We ran B3LYP-D4/C-PCM on the aqueous cleavage of the Si-H bond of Si(OSiH3)3-H (a cluster model of silicon's native oxide) by acid hydrolysis with H3O⁺ (associative pathway, 3 additional explicit waters, etchant concentration 1 mol/L) (remark: this method missed its lab check; probably too high, as the hydronium must stay beside the bond) and found that its free energy rise between the two structures that determine the ωB97M-V barrier (25 °C) is 154.5 kJ/mol.
We ran B3LYP-D4/C-PCM on the aqueous cleavage of the Si-O bond of Si(OH)2F-OSi(OH)3 (a cluster model of SiO2) by HF with H3PO4 (3 further explicit waters, etchant at 1 mol/L, its parts already together, associative path) (remark: this method missed its lab check) and found that its free energy rise between the two structures that determine the ωB97M-V barrier (25 °C) is 35.2 kJ/mol.
We ran B3LYP-D4/C-PCM on neutral hydrolysis of the Si–N bond in SiH3-NHSiH3 (a cluster model of H-rich nitride or polysilazane) in aqueous solution (+3 explicit H2O, pure H2O, associative) (remark: this method missed its lab check; ωB97M-V's Si-N barriers are far below those from measured etch rates) and found that its free energy rise between the two structures that determine the ωB97M-V barrier (25 °C) is 95.7 kJ/mol.
When the aqueous HO2⁻ etch step that breaks the Si-O bond of the SiO2 model cluster Si(OSiH3)3-OH but not the etchant's O-O bond (associative pathway, 3 additional explicit waters, etchant concentration 1 mol/L) is calculated with B3LYP-D4/C-PCM (remark: this method missed its lab check), the free energy rise between the two structures that determine the ωB97M-V barrier (25 °C) is 84.0 kJ/mol.